With r2SCAN, we obtain for Y2MnB6 in Pbam an average Bader charge of Y of 1.69 e, an average Bader charge of Mn of 0.63 e and an average Bader charge of B of -0.67 e.

With r²SCAN+rVV10, we obtain for Ba3AgI2 in No. 12 an average Bader charge of Ag of -1.69 e, an average Bader charge of Ba of 1.20 e and an average Bader charge of I of -0.96 e.

Calculations on BaIrSn5 in No. 123 with r2SCAN yield an average Bader charge of Ba of 1.11 e, an average Bader charge of Ir of -1.24 e and an average Bader charge of Sn of 0.02 e.

Calculations on Rh5Ir3 in Pmm2 with r2SCAN yield an average Bader charge of Rh of 0.04 e and an average Bader charge of Ir of -0.06 e.

With r2SCAN, we obtain for Sr2Ca2In2N in No. 141 an average Bader charge of Sr of 1.31 e, an average Bader charge of Ca of 1.31 e, an average Bader charge of In of -1.60 e and an average Bader charge of N of -2.04 e.

With r²SCAN+U+rVV10, we obtain for NaFe2Cl6 in No. 5 an average Bader charge of Na of 0.88 e, an average Bader charge of Fe of 1.47 e and an average Bader charge of Cl of -0.64 e.

Calculations on Tl4Y3NpTe8 in No. 166 with r²SCAN+rVV10 yield an average Bader charge of Tl of 0.50 e, an average Bader charge of Y of 1.85 e, an average Bader charge of Np of 1.65 e and an average Bader charge of Te of -1.15 e.

With r2SCAN, we obtain for PrRu2P2 in No. 139 an average Bader charge of Pr of 1.62 e, an average Bader charge of Ru of -0.23 e and an average Bader charge of P of -0.58 e.